Calculated properties

gas-phase reaction La(nPr)3 → La(nPr)2 + nPr
functional: PBE0-D3(BJ)
remark: not checked against measurements
bond dissociation enthalpy at 298 K: 263.9 kJ/mol
reaction entropy at 298 K and 1 bar: 212 J/(mol K)

clean Ru(0001), reaction [C5H6O2]H* + HfCp(NMe2)3 → [C5H6O2]Hf(C5H5)(NMe2)2* + HNMe2 (HfCp(NMe2)3 = (cyclopentadienyl)tris(dimethylamido)hafnium) at a full inhibitor layer of acetylacetone (enol) (bound by Hacac → C5H7O2* + ½ H2; 2.5 per nm²), less one molecule per cell,, surface cell area 1.57 nm²
functional: r2SCAN+rVV10
remark: not checked against measurements
transition-state energy (relative to the separated reactants): -0.93 eV
activation barrier (from the adsorbed state): 0.28 eV
reaction energy (from the separated reactants to the adsorbed products): -1.31 eV
reaction energy (from the separated reactants to the separated products): -0.96 eV

α-Al2O3(0001) slab with a fluorinated surface holding 15.3 F per nm², ligand transfer F* + AlCl(CH3)2 → Cl* + AlF(CH3)2, which hands Cl to a top Al atom (originally bonded to 3 O and 3 F; already with 1 Cl in place of as many F), 1.37 nm² supercell
functional: ωB97M-V//r2SCAN+rVV10
remark: not checked against measurements
adsorption energy before reaction (negative if bound): -0.44 eV
reaction energy (from the separated reactants to the separated products, in the surface's lowest form found): 1.03 eV

amorphous indium gallium zinc oxide with an atomic ratio of In:Ga:Zn = 2:2:1, O atom (bonded to 2 In and 1 Zn; 3.10 Å from the defect) at interstitial H (charge +1; as a hydroxyl; nearest metals Ga at 2.4 Å, In at 2.5 Å, Ga at 2.7 Å, Ga at 2.8 Å and In at 3.2 Å)
functional: r2SCAN
remark: such values missed their lab check; a learned potential made the glass
quadrupole coupling C_Q of ¹⁷O: 5.60 MHz
field-gradient asymmetry η: 0.23

N on O's site in amorphous In-Ga-Zn oxide (In:Ga:Zn = 2:1:1)
functional: HSE06
remark: a learned potential made the glass; not checked against measurements, and a related check on crystals missed; a single hole may be bound too weakly
standard deviation over sites of the transition level (+1/0): 0.41 eV
standard deviation over sites of the transition level (0/-1): 0.37 eV
standard deviation over sites of the transition level above valence band (+1/0): 0.40 eV
standard deviation over sites of the transition level above valence band (0/-1): 0.39 eV

elementary step CH3CH* + * → CH3C* + H* on Mo5Si3(110) with Si termination
functional: harmonic transition-state theory on r2SCAN+rVV10//rev-vdW-DF2
remark: the same calculation in rev-vdW-DF2 missed its lab check on barriers
log10 of the forward rate constant in s⁻¹ (200 °C): 8.0
log10 of the forward rate constant in s⁻¹ (300 °C): 8.9
log10 of the forward rate constant in s⁻¹ (400 °C): 9.5
log10 of the backward rate constant in s⁻¹ (300 °C, per site at unit coverages): 4.8

SiH3(NMe2) adsorbed on Si(111), with one Cl on each top Si atom, molecular adsorption, coverage 0.87 nm⁻²
functional: HSE06-D3//r2SCAN+rVV10
remark: not checked against measurements
adsorption energy (negative if bound): -0.38 eV

alpha-quartz silica (space group P3221), substitutional N impurity at the O site complexed with a substitutional Ga impurity at the Si site, charge 0, spin 1, about C1 symmetry, nucleus: Ga with 3 O at 1.76 to 1.77 Å and 1 N at 2.00 Å, part of the defect, 2.0 Å from the atom with the most spin
functional: PBEsol on HSE06 geometries
remark: the isotropic part lacks core polarization
isotropic ⁶⁹Ga hyperfine coupling a: -48.3 MHz
axial ⁶⁹Ga hyperfine coupling b (A∥ = a + 2b): 1.13 MHz

amorphous In-Ga-Zn oxide (In:Ga:Zn = 2:1:2), O atom (bonded to 3 In and 1 Ga; 3.11 Å from the defect) at an O vacancy (charge 0; the missing O was bonded to 1 In, 1 Ga and 2 Zn; nearest metals Zn at 1.6 Å, Ga at 1.8 Å, Zn at 1.8 Å, In at 2.9 Å and Zn at 3.4 Å)
functional: r2SCAN
remark: not checked against measurements; a learned potential made the glass; with the core hole its sign may differ
initial-state O 1s binding-energy shift (relative to its element's mean in the defect-free film): -0.30 eV
initial-state O 1s binding-energy shift (relative to the same atom without the defect): -0.15 eV

single-layer MoS2 after substitution of 2 O for each of 5.7 S atoms per nm², 1.40 nm² supercell
functional: rev-vdW-DF2//r2SCAN+rVV10
remark: a rebuilt layer, which a real surface needn't reach
shift of the vacuum level from the unmodified surface (against the potential deep in the slab): 1.69 eV

OSG (SiCOH) with a Si-CH2-Si to Si-O-Si ratio of 1:3 (Si32C16O48H32 cell), reaction Si-C + H2 → Si-H + H-C of one molecule with one Si-C bond, scissile bond of 1.87 Å chosen to give a low-energy product, attacked Si center bearing 2 O and 2 C, departing C bearing 2 H and 2 Si, angled 107°, 111° and 116° from that bond
functional: transition-state theory on r2SCAN+rVV10
remark: not checked against measurements; the glass is a bond-switching model; other bonds change too; no tunnelling or back reaction
log10 of the prefactor in s⁻¹ (including the zero-point term, 900 °C): 9.0

MgCp2 adsorbed on bare θ-TaN(0001), ending in Ta, molecular adsorption, coverage 1.12 nm⁻²
functional: r2SCAN+rVV10
remark: partly dissociated, with a bond stretched by over 18%; the surface is metastable, as it has a lower form; at best metastable, as a reacted form is lower in r2SCAN+rVV10
shortest bond from adsorbate Mg to surface Ta: 2.91 Å
shortest bond from adsorbate C to surface Ta: 2.31 Å
shortest bond from adsorbate H to surface Ta: 1.98 Å
largest change in Mg-C bond length on adsorption: 0.890 Å
largest change in C-H bond length on adsorption: 0.114 Å
largest change in C-C bond length on adsorption: 0.078 Å

clean Cu(111), Cl atom (bonded to 3 Cu of the surface) of the adsorbed product of the step MoCl5 → MoCl4* + Cl*, adsorbed at an areal density of 1.14/nm²
functional: RPBE ΔSCF on r2SCAN+rVV10 geometries
remark: its lab check passed, but had no case like this; the product may have lower forms
core-level Cl 2p3/2 binding energy (from the Fermi level, calibrated to one measured line): 198.35 eV

amorphous indium gallium zinc oxide with an atomic ratio of In:Ga:Zn = 4:1:1, O atom (bonded to 3 In; 3.83 Å from the defect) at interstitial H (charge -1; as H on metal; nearest metals Zn at 1.7 Å, In at 2.1 Å, Ga at 2.2 Å, In at 3.2 Å and In at 3.7 Å)
functional: r2SCAN
remark: such values missed their lab check; a learned potential made the glass; usually not the lowest form at this charge; includes a lasting rearrangement of the glass
quadrupole coupling C_Q of ¹⁷O: 5.55 MHz
field-gradient asymmetry η: 0.58

elementary step SiF3* + * → SiF2* + F* on NbSi2(10-12) with Si termination
functional: RPBE//rev-vdW-DF2
remark: not checked against measurements
reaction energy (each species adsorbed separately): 0.35 eV

fault into which the 1/2[1 -1 1] APB on (2 3 1) relaxes in CsCl-type IrAl (final fault vector about [0.28 -0.32 0.39])
functional: LAK + Landauer transport
remark: the same calculation in r2SCAN missed its lab check on pure metals' clean boundaries; it slid to another displacement vector as it relaxed; may not be converged
specific resistance: 5.89 fΩ m²
mean electron reflection probability: 62.5 %
Landauer conductance per area: 0.1061 ×10¹⁵ S/m²